Relaxed structures from a DFT study of these cases:
- an O vacancy with 2 N in place of 2 O beside it near the interface of amorphous Al2O3 on ZnO(11-20)
- an O vacancy near the interface of amorphous Al2O3 on ZnO(11-20)

They can include metastable forms and reference structures, such as a clean host or a free molecule. Learned potentials proposed many of the starting structures, and made any amorphous part.

A periodic cell (Al50N2O136Zn64), relaxed in r2SCAN:
252
Lattice="11.2082 0 0 0 10.4233 0 0 0 24.4161" pbc="T T T"
Zn 7.522 2.729 0.261
O 3.93 7.187 0.532
O 9.713 1.752 0.587
Zn 3.821 5.189 0.63
O 7.574 10.087 0.589
Zn 9.571 10.222 0.594
O 7.554 4.656 0.669
Zn 1.871 2.644 0.801
O 1.866 4.638 0.761
Zn 1.978 7.935 0.78
Zn 7.647 7.969 0.839
O 1.987 9.84 0.795
Zn 3.731 0.096 0.948
O 3.786 2.103 0.854
O 9.482 7.311 0.86
Zn 9.309 5.283 0.974
O 6.739 2.123 2.164
Zn 6.647 5.241 2.241
Zn 6.741 0.165 2.302
Zn 10.359 2.55 2.257
O 4.739 4.68 2.286
Zn 4.834 7.838 2.268
O 4.889 9.829 2.33
O 10.391 9.798 2.343
Zn 1.039 0.004 2.357
O 1.05 1.993 2.394
Zn 4.894 2.716 2.398
O 10.414 4.548 2.387
O 1.134 7.209 2.444
O 6.691 7.236 2.365
Zn 1.042 5.258 2.48
Zn 10.49 7.846 2.458
Zn 7.629 2.66 3.839
O 3.921 1.997 3.94
O 9.485 1.994 3.922
O 7.595 4.631 3.899
O 3.926 7.238 3.916
O 7.625 9.821 3.883
Zn 3.918 0.013 3.959
Zn 9.49 0.016 3.964
Zn 2.044 2.603 3.987
O 2.036 4.583 4.008
Zn 9.469 5.2 4.024
Zn 3.885 5.262 3.961
O 9.501 7.18 4.019
Zn 7.635 7.837 3.98
Zn 2.061 7.867 4.039
O 2.045 9.836 3.975
Zn 6.724 0.005 5.533
O 6.722 1.985 5.475
Zn 10.45 2.601 5.532
Zn 6.707 5.221 5.545
O 4.859 9.795 5.549
Zn 1.1 0.001 5.596
O 1.111 1.979 5.598
Zn 4.86 2.62 5.561
O 4.834 4.599 5.551
O 10.445 4.577 5.606
Zn 1.101 5.208 5.637
O 1.123 7.187 5.631
O 6.723 7.197 5.601
Zn 4.859 7.82 5.568
Zn 10.454 7.806 5.629
O 10.448 9.785 5.556
Zn 7.679 2.575 7.093
O 7.669 4.55 7.119
O 7.672 9.767 7.119
O 9.546 1.949 7.156
O 3.928 1.964 7.16
Zn 2.061 2.591 7.216
O 2.05 4.566 7.23
Zn 3.912 5.2 7.192
O 3.941 7.178 7.194
O 9.542 7.154 7.246
Zn 7.679 7.795 7.221
O 2.055 9.781 7.188
Zn 3.92 10.409 7.163
Zn 9.536 10.391 7.205
Zn 9.536 5.172 7.271
Zn 2.069 7.804 7.25
O 6.755 1.901 8.705
Zn 6.75 5.165 8.748
O 4.873 9.755 8.747
Zn 4.909 2.575 8.756
Zn 10.497 2.594 8.755
O 4.879 4.551 8.78
Zn 4.902 7.785 8.813
O 10.48 9.723 8.79
Zn 6.75 10.347 8.767
Zn 1.111 10.397 8.811
O 1.159 1.958 8.855
O 10.467 4.557 8.885
Zn 1.126 5.156 8.883
O 1.177 7.139 8.877
O 6.765 7.138 8.853
Zn 10.507 7.747 8.859
Zn 7.763 2.554 10.234
O 9.584 1.843 10.333
O 7.706 4.519 10.288
O 7.713 9.622 10.291
Zn 3.909 10.395 10.333
O 4.005 1.953 10.373
Zn 4.002 5.17 10.418
O 2.064 9.727 10.376
Zn 2.147 2.58 10.454
O 2.135 4.559 10.46
O 4.03 7.148 10.463
O 9.646 7.098 10.511
Zn 7.755 7.613 10.476
Zn 2.148 7.762 10.462
Zn 9.544 10.287 10.45
Zn 9.54 5.108 10.657
Zn 10.725 2.342 11.826
O 4.861 9.753 11.909
O 6.794 2.407 11.969
O 10.692 4.307 12.037
Zn 6.768 9.687 12.014
O 1.377 1.819 12.138
Zn 4.839 2.528 12.058
O 4.94 4.593 12.094
Zn 4.921 7.689 12.146
Zn 10.513 7.739 12.129
O 10.506 9.785 12.082
Zn 1.207 10.271 12.097
Zn 6.936 4.617 12.165
Zn 1.237 5.122 12.171
O 1.257 7.16 12.197
O 6.904 7.639 12.36
O 8.023 0.068 13.158
N 8.342 5.284 13.188
O 2.613 9.438 13.241
Al 7.754 1.805 13.281
O 9.434 2.286 13.339
O 3.759 1.625 13.408
O 2.494 4.197 13.412
O 3.73 6.808 13.457
Al 4.135 10.319 13.499
Al 4.037 5.054 13.589
Al 2.237 7.777 13.585
Al 9.837 4.406 13.716
Al 8.005 6.967 13.698
Al 2.19 2.42 13.755
Al 9.548 9.759 13.824
N 9.635 7.896 13.912
O 0.587 2.872 14.423
O 0.145 5.467 14.365
O 10.955 0.221 14.548
O 5.467 9.879 14.481
O 6.82 1.881 14.775
Al 10.375 1.958 14.877
O 4.965 4.255 14.862
Al 10.888 7.047 14.971
O 1.139 8.111 15.002
Al 6.832 0.1 15.303
O 9.539 3.67 15.325
Al 1.295 4.357 15.335
O 7.451 7.175 15.415
O 8.596 10.17 15.529
O 2.342 0.384 15.695
Al 0.922 9.848 15.653
O 2.543 2.992 15.783
O 2.745 5.535 15.764
Al 6.18 3.12 15.877
Al 3.819 4.139 16.259
O 4.909 7.667 16.331
O 6.862 4.741 16.395
Al 6.175 6.39 16.501
O 10.189 1.689 16.65
O 10.245 6.688 16.594
Al 8.632 7.38 16.737
Al 3.148 1.494 16.82
O 4.679 2.65 16.892
Al 10.099 3.439 16.94
O 0.429 4.352 16.965
Al 3.422 6.739 17.006
O 6.359 10.343 17.018
Al 9.452 0.057 17.088
O 11.115 9.663 17.172
O 7.267 2.518 17.308
O 4.615 5.395 17.477
Al 5.016 9.1 17.587
O 3.92 0.047 17.814
O 1.734 6.858 17.756
O 8.809 8.783 17.808
Al 7.474 4.166 17.91
O 7.293 6.806 17.917
Al 0.208 5.93 17.986
Al 6.989 1.079 18.244
O 9.2 4.359 18.195
O 2.165 1.626 18.419
O 3.915 7.879 18.464
O 8.669 0.683 18.641
Al 11.088 9.004 18.834
O 2.807 4.19 18.855
Al 4.536 4.497 19.047
Al 7.583 8.232 18.977
Al 1.344 3.082 19.081
O 10.672 7.275 19.13
Al 2.824 0.154 19.173
O 6.291 4.106 19.232
Al 2.381 7.687 19.181
O 6.124 9.192 19.182
O 10.865 2.412 19.323
O 1.623 9.262 19.305
O 0.404 4.777 19.449
Al 9.986 3.963 19.806
O 6.281 1.461 19.942
Al 9.695 1.255 20.063
O 10.406 9.943 20.19
O 8.651 2.768 20.318
O 2.187 6.665 20.512
Al 5.683 10.285 20.512
Al 6.976 3.099 20.571
O 8.145 7.748 20.555
Al 2.32 4.831 20.669
Al 9.794 6.957 20.665
O 3.885 10.327 20.665
O 4.205 4.753 20.782
O 1.781 3.051 20.856
O 9.461 5.235 20.95
O 6.864 4.381 21.82
O 11.028 7.625 21.781
O 6.631 9.661 21.867
O 1.376 0.186 22.047
O 10.156 1.197 21.956
Al 10.882 9.944 21.957
Al 5.279 5.095 22.123
Al 1.648 1.995 22.203
O 5.453 6.856 22.171
Al 1.599 7.098 22.167
Al 7.095 7.795 22.169
O 1.825 5.274 22.371
Al 3.119 10.129 22.358
Al 8.633 4.95 22.561
O 2.922 8.288 22.552
O 3.296 1.601 22.73
O 8.464 6.796 22.83
O 8.764 3.285 23.108
Al 10.122 2.279 23.368
Al 4.566 7.942 23.43
O 10.165 9.234 23.438
O 0.674 2.817 23.486
O 4.613 4.19 23.514
O 6.119 1.594 23.62
O 10.289 5.316 23.619
Al 10.226 7.371 23.572
O 4.507 9.831 23.58
Al 6.354 10.184 23.628
Al 4.55 2.414 23.68
Al 0.834 5.061 23.776
O 6.376 8.267 23.845
O 0.87 6.986 23.928

A periodic cell (Al50N2O136Zn64, charge +1, net moment 1 μB), relaxed in r2SCAN:
252
Lattice="11.2082 0 0 0 10.4233 0 0 0 24.4161" pbc="T T T"
Zn 7.525 2.721 0.258
O 3.925 7.183 0.534
O 9.706 1.754 0.578
Zn 3.82 5.184 0.632
O 7.573 10.083 0.591
Zn 9.568 10.223 0.592
O 7.559 4.649 0.667
Zn 1.871 2.641 0.798
O 1.865 4.634 0.758
Zn 1.976 7.93 0.777
Zn 7.644 7.968 0.841
O 1.987 9.835 0.789
Zn 3.731 0.09 0.95
O 3.784 2.097 0.855
O 9.479 7.311 0.86
Zn 9.311 5.284 0.975
O 6.74 2.116 2.168
Zn 10.36 2.545 2.247
Zn 6.652 5.232 2.238
Zn 6.742 0.159 2.303
O 4.745 4.673 2.286
Zn 4.835 7.829 2.264
O 4.891 9.821 2.329
O 10.393 9.795 2.339
O 1.05 1.987 2.392
Zn 4.896 2.708 2.394
O 10.421 4.541 2.381
O 1.135 7.203 2.445
O 6.691 7.226 2.367
Zn 1.042 10.422 2.351
Zn 1.048 5.252 2.476
Zn 10.493 7.843 2.453
Zn 7.633 2.654 3.835
O 3.926 1.989 3.943
O 9.488 1.987 3.917
O 7.602 4.625 3.906
O 3.931 7.229 3.919
O 7.629 9.814 3.886
Zn 3.924 0.004 3.955
Zn 9.494 0.01 3.957
Zn 2.05 2.595 3.977
O 2.048 4.574 4.003
Zn 9.476 5.196 4.006
Zn 3.896 5.254 3.959
O 9.505 7.175 4.019
Zn 7.639 7.829 3.974
Zn 2.067 7.86 4.032
O 2.049 9.829 3.972
Zn 6.729 0.002 5.526
O 6.731 1.982 5.483
Zn 10.46 2.593 5.514
Zn 6.721 5.214 5.549
O 4.866 9.788 5.55
O 1.119 1.974 5.6
Zn 4.867 2.614 5.555
O 4.849 4.593 5.557
O 10.46 4.57 5.589
Zn 1.118 5.202 5.623
O 1.13 7.18 5.633
O 6.731 7.189 5.604
Zn 4.867 7.814 5.56
Zn 10.464 7.802 5.617
O 10.455 9.78 5.555
Zn 1.108 10.42 5.587
O 9.551 1.943 7.146
Zn 7.687 2.573 7.089
O 7.675 9.771 7.126
O 3.945 1.962 7.168
Zn 2.078 2.586 7.203
O 2.079 4.562 7.219
O 7.678 4.551 7.151
Zn 3.94 5.198 7.191
Zn 9.545 5.181 7.222
O 3.953 7.175 7.2
Zn 2.082 7.802 7.238
Zn 7.685 7.799 7.207
O 2.064 9.778 7.188
Zn 3.929 10.405 7.155
Zn 9.541 10.386 7.192
O 9.55 7.158 7.251
O 6.773 1.924 8.729
Zn 10.521 2.563 8.723
O 4.887 9.763 8.75
Zn 4.914 2.575 8.758
O 10.51 4.536 8.821
O 4.895 4.553 8.805
Zn 6.759 5.171 8.767
Zn 4.908 7.793 8.807
Zn 10.522 7.769 8.843
O 10.482 9.74 8.8
Zn 1.125 10.395 8.803
Zn 6.759 10.362 8.763
O 1.18 1.956 8.858
Zn 1.169 5.165 8.851
O 1.183 7.145 8.88
O 6.771 7.139 8.85
Zn 7.773 2.584 10.242
O 9.593 1.881 10.338
O 7.722 9.629 10.295
Zn 3.922 10.402 10.326
O 4.017 1.962 10.389
O 7.743 4.582 10.359
Zn 3.991 5.175 10.421
Zn 7.777 7.636 10.436
O 2.075 9.74 10.38
Zn 2.156 2.578 10.456
O 2.12 4.561 10.467
Zn 9.633 5.104 10.493
O 9.655 7.088 10.51
O 4.036 7.15 10.463
Zn 2.16 7.777 10.456
Zn 9.548 10.314 10.452
Zn 10.722 2.381 11.825
O 4.872 9.741 11.903
O 6.805 2.472 11.992
O 10.613 4.385 12.049
Zn 6.773 9.676 12.015
Zn 4.83 2.545 12.074
O 4.945 4.618 12.111
Zn 4.918 7.686 12.142
Zn 10.546 7.761 12.103
O 10.527 9.789 12.073
Zn 1.224 10.297 12.094
O 1.359 1.851 12.152
Zn 6.925 4.609 12.157
Zn 1.224 5.132 12.164
O 1.263 7.164 12.196
O 6.928 7.585 12.362
O 8.067 0.092 13.088
O 2.62 9.446 13.238
Al 7.758 1.808 13.283
O 3.748 1.628 13.41
O 9.43 2.339 13.357
O 2.482 4.21 13.402
N 8.293 5.224 13.364
O 3.731 6.821 13.467
Al 4.143 10.323 13.49
Al 4.021 5.066 13.602
Al 2.237 7.79 13.585
Al 7.986 7.036 13.742
Al 2.18 2.438 13.784
Al 9.93 4.332 13.783
Al 9.556 9.764 13.796
N 9.631 7.888 13.881
O 0.531 2.924 14.406
O 0.137 5.472 14.384
O 5.498 9.876 14.447
O 10.95 0.226 14.539
O 6.818 1.881 14.771
Al 10.362 1.94 14.901
O 4.957 4.257 14.863
Al 10.879 7.057 14.978
O 1.125 8.119 14.992
Al 6.817 0.111 15.328
O 9.507 3.669 15.382
Al 1.287 4.373 15.362
O 7.447 7.142 15.435
O 8.584 10.177 15.498
O 2.319 0.396 15.68
O 2.523 2.987 15.746
Al 0.908 9.848 15.659
O 2.737 5.531 15.77
Al 6.168 3.106 15.89
Al 3.807 4.129 16.259
O 4.904 7.665 16.334
O 6.858 4.728 16.392
Al 6.145 6.367 16.534
O 10.237 6.682 16.592
O 10.186 1.663 16.655
Al 3.136 1.478 16.821
Al 8.617 7.333 16.777
O 4.656 2.632 16.871
Al 10.101 3.407 16.994
O 0.425 4.341 16.982
Al 3.414 6.737 17.016
O 6.34 10.349 17.025
Al 9.426 0.028 17.087
O 11.094 9.641 17.166
O 7.252 2.508 17.314
O 4.617 5.389 17.471
Al 5.005 9.093 17.603
O 3.895 0.032 17.805
O 1.727 6.862 17.758
O 8.761 8.775 17.784
Al 7.467 4.158 17.918
O 7.274 6.78 17.94
Al 0.203 5.933 18.004
O 9.189 4.372 18.203
Al 6.979 1.073 18.263
O 2.156 1.626 18.409
O 3.918 7.86 18.473
O 8.661 0.671 18.637
O 2.804 4.189 18.836
Al 11.098 9.003 18.841
Al 7.563 8.227 18.987
Al 1.338 3.087 19.072
Al 4.528 4.503 19.059
O 10.651 7.279 19.126
Al 2.818 0.161 19.182
O 6.277 4.096 19.232
Al 2.383 7.686 19.19
O 6.111 9.196 19.185
O 10.845 2.429 19.273
O 1.626 9.261 19.3
O 0.401 4.783 19.46
Al 9.975 3.974 19.815
O 6.276 1.459 19.951
Al 9.694 1.259 20.054
O 10.408 9.95 20.18
O 8.645 2.768 20.306
O 2.175 6.663 20.513
Al 5.676 10.285 20.526
Al 6.971 3.098 20.583
O 8.137 7.754 20.557
Al 2.303 4.83 20.675
Al 9.782 6.963 20.675
O 3.879 10.329 20.664
O 1.767 3.045 20.843
O 4.188 4.755 20.785
O 9.452 5.24 20.955
O 6.855 4.387 21.819
O 11.025 7.634 21.776
O 10.164 1.206 21.938
O 6.63 9.659 21.872
O 1.373 0.187 22.04
Al 10.88 9.946 21.953
Al 5.269 5.097 22.126
Al 1.644 1.996 22.201
O 5.446 6.858 22.17
Al 1.591 7.098 22.172
Al 7.087 7.795 22.176
O 1.813 5.271 22.371
Al 3.112 10.129 22.364
Al 8.628 4.952 22.57
O 2.916 8.286 22.552
O 3.291 1.602 22.728
O 8.465 6.803 22.828
O 8.756 3.279 23.091
Al 10.117 2.281 23.359
Al 4.56 7.941 23.432
O 10.16 9.24 23.433
O 0.669 2.821 23.483
O 4.607 4.188 23.514
O 6.117 1.592 23.62
O 10.281 5.312 23.617
Al 10.222 7.376 23.573
O 4.503 9.829 23.579
Al 6.35 10.182 23.633
Al 4.546 2.412 23.681
Al 0.825 5.052 23.777
O 0.861 6.983 23.928
O 6.369 8.264 23.85

A periodic cell (Al50N2O136Zn64, charge +2), relaxed in r2SCAN:
252
Lattice="11.2082 0 0 0 10.4233 0 0 0 24.4161" pbc="T T T"
Zn 7.52 2.708 0.268
O 3.921 7.183 0.538
O 9.693 1.758 0.582
Zn 3.818 5.184 0.629
O 7.569 10.08 0.598
Zn 9.563 10.226 0.588
O 7.562 4.624 0.716
Zn 1.868 2.641 0.798
O 1.863 4.634 0.762
Zn 1.971 7.923 0.773
Zn 7.641 7.965 0.836
O 1.988 9.826 0.815
Zn 3.731 0.091 0.943
O 3.781 2.096 0.859
O 9.475 7.307 0.862
Zn 9.315 5.284 0.965
O 6.736 2.111 2.181
Zn 10.357 2.548 2.247
Zn 6.736 0.154 2.303
O 4.744 4.674 2.291
Zn 6.646 5.233 2.266
Zn 4.83 7.829 2.258
O 4.886 9.819 2.333
O 10.389 9.797 2.342
Zn 1.036 0.002 2.36
O 1.046 1.988 2.396
Zn 4.89 2.708 2.394
O 10.417 4.544 2.384
O 1.13 7.205 2.449
O 6.689 7.222 2.371
Zn 10.49 7.845 2.449
Zn 1.047 5.253 2.472
Zn 7.632 2.655 3.841
O 3.925 1.991 3.948
O 9.486 1.989 3.919
O 7.601 4.627 3.927
O 3.93 7.231 3.92
O 7.626 9.815 3.89
Zn 3.922 0.007 3.954
Zn 9.49 0.013 3.956
Zn 2.049 2.598 3.977
O 2.047 4.577 4.004
Zn 9.478 5.201 4.004
Zn 3.894 5.256 3.962
O 9.503 7.18 4.02
Zn 7.639 7.831 3.974
Zn 2.067 7.862 4.031
O 2.047 9.832 3.978
Zn 6.728 0.005 5.531
O 6.731 1.985 5.489
Zn 10.462 2.597 5.514
O 4.867 9.791 5.548
Zn 1.107 0.001 5.592
O 1.12 1.978 5.601
Zn 4.866 2.617 5.557
O 4.851 4.596 5.559
O 10.461 4.574 5.588
Zn 1.119 5.205 5.623
Zn 6.72 5.218 5.567
O 1.131 7.184 5.633
O 6.731 7.193 5.605
Zn 4.867 7.817 5.56
Zn 10.467 7.806 5.616
O 10.454 9.784 5.553
O 9.553 1.946 7.144
Zn 7.69 2.574 7.095
O 7.676 9.775 7.127
O 3.946 1.964 7.168
Zn 2.08 2.588 7.207
O 2.081 4.564 7.216
O 7.68 4.553 7.165
Zn 3.94 5.202 7.195
Zn 9.549 5.186 7.221
O 3.955 7.178 7.197
O 9.552 7.163 7.246
Zn 2.084 7.804 7.239
Zn 7.688 7.803 7.21
O 2.065 9.78 7.187
Zn 3.929 10.408 7.156
Zn 9.542 10.389 7.193
O 6.777 1.927 8.733
Zn 10.526 2.561 8.723
O 4.89 9.765 8.744
Zn 4.915 2.575 8.761
O 10.513 4.535 8.815
O 4.898 4.553 8.802
Zn 6.757 5.173 8.779
O 6.774 7.138 8.846
Zn 4.911 7.795 8.809
Zn 10.528 7.774 8.841
O 10.485 9.745 8.796
Zn 1.128 10.397 8.807
Zn 6.762 10.363 8.77
O 1.184 1.958 8.859
Zn 1.174 5.166 8.853
O 1.187 7.146 8.876
O 9.593 1.879 10.334
Zn 7.773 2.578 10.252
O 7.722 9.626 10.297
Zn 3.927 10.402 10.326
O 4.023 1.962 10.392
O 7.744 4.588 10.372
Zn 3.998 5.172 10.427
Zn 7.781 7.636 10.437
O 2.081 9.74 10.376
Zn 2.162 2.575 10.464
O 2.125 4.559 10.463
Zn 9.644 5.112 10.484
O 4.04 7.146 10.457
O 9.66 7.091 10.5
Zn 2.165 7.777 10.456
Zn 9.547 10.31 10.456
Zn 10.726 2.369 11.821
O 4.877 9.732 11.894
O 6.813 2.482 11.997
O 10.62 4.38 12.034
Zn 6.774 9.668 12.028
Zn 4.838 2.546 12.081
O 4.966 4.622 12.108
Zn 4.92 7.68 12.141
Zn 10.551 7.755 12.098
O 10.536 9.779 12.067
Zn 1.233 10.292 12.096
O 1.359 1.846 12.156
Zn 6.945 4.617 12.177
Zn 1.235 5.134 12.164
O 1.267 7.163 12.192
O 6.934 7.564 12.355
O 8.086 0.097 13.065
O 2.628 9.441 13.233
Al 7.763 1.807 13.285
O 3.752 1.623 13.406
O 9.437 2.342 13.356
O 2.492 4.203 13.386
N 8.315 5.207 13.363
O 3.733 6.816 13.46
Al 4.149 10.319 13.485
Al 4.027 5.063 13.598
Al 2.242 7.786 13.585
Al 7.995 7.021 13.738
Al 2.185 2.437 13.795
Al 9.954 4.324 13.774
Al 9.559 9.761 13.789
N 9.633 7.883 13.875
O 0.52 2.94 14.399
O 0.147 5.477 14.372
O 5.516 9.868 14.425
O 10.956 0.222 14.531
O 6.821 1.876 14.77
Al 10.371 1.927 14.888
O 4.958 4.25 14.857
Al 10.884 7.057 14.976
O 1.128 8.12 14.989
Al 6.817 0.108 15.329
O 9.489 3.694 15.375
Al 1.288 4.381 15.365
O 7.453 7.125 15.428
O 8.585 10.173 15.486
O 2.316 0.406 15.668
O 2.519 2.989 15.733
Al 0.912 9.847 15.658
O 2.737 5.531 15.763
Al 6.167 3.102 15.888
Al 3.808 4.127 16.253
O 4.906 7.665 16.332
O 6.851 4.724 16.392
Al 6.143 6.363 16.533
O 10.173 1.674 16.638
O 10.239 6.683 16.587
Al 3.136 1.477 16.819
Al 8.618 7.327 16.779
O 4.651 2.629 16.864
Al 10.091 3.416 16.99
O 0.416 4.345 16.974
Al 3.415 6.737 17.014
O 6.338 10.347 17.023
Al 9.42 0.027 17.081
O 11.092 9.653 17.164
O 7.248 2.506 17.314
O 4.612 5.385 17.468
Al 5.005 9.09 17.604
O 3.892 0.027 17.799
O 1.728 6.863 17.753
O 8.757 8.775 17.778
Al 7.458 4.157 17.918
O 7.272 6.779 17.938
Al 0.204 5.936 18
O 9.18 4.373 18.201
Al 6.976 1.071 18.262
O 2.155 1.627 18.405
O 3.919 7.857 18.473
O 8.661 0.674 18.631
O 2.798 4.189 18.837
Al 11.099 9.012 18.84
Al 7.562 8.226 18.986
Al 1.335 3.086 19.071
Al 4.522 4.503 19.058
O 10.653 7.287 19.12
Al 2.818 0.162 19.178
O 6.271 4.095 19.233
Al 2.382 7.686 19.188
O 6.111 9.198 19.184
O 10.839 2.43 19.264
O 1.626 9.263 19.299
O 0.396 4.785 19.454
Al 9.973 3.976 19.809
O 6.276 1.457 19.952
Al 9.692 1.262 20.05
O 10.407 9.955 20.182
O 8.645 2.772 20.315
O 2.169 6.664 20.512
Al 5.675 10.284 20.526
Al 6.966 3.097 20.578
O 8.137 7.753 20.559
Al 2.3 4.831 20.672
Al 9.786 6.966 20.663
O 3.876 10.331 20.663
O 1.757 3.046 20.844
O 4.183 4.753 20.786
O 9.452 5.244 20.949
O 6.854 4.388 21.817
O 11.017 7.63 21.78
O 10.158 1.214 21.944
O 6.623 9.658 21.876
O 1.368 0.19 22.05
Al 10.874 9.953 21.956
Al 5.265 5.097 22.123
Al 1.639 1.999 22.203
O 5.441 6.858 22.173
Al 1.587 7.097 22.171
Al 7.082 7.793 22.175
O 1.814 5.271 22.372
Al 3.109 10.13 22.358
Al 8.62 4.955 22.551
O 2.909 8.288 22.557
O 3.287 1.605 22.732
O 8.45 6.795 22.84
O 8.74 3.287 23.11
Al 10.112 2.288 23.363
Al 4.553 7.94 23.431
O 10.156 9.24 23.436
O 0.664 2.826 23.488
O 4.612 4.189 23.519
O 6.115 1.59 23.636
O 10.277 5.307 23.616
Al 10.218 7.375 23.569
O 4.496 9.831 23.582
Al 6.345 10.178 23.635
Al 4.544 2.413 23.683
Al 0.823 5.046 23.774
O 0.854 6.979 23.931
O 6.361 8.264 23.855
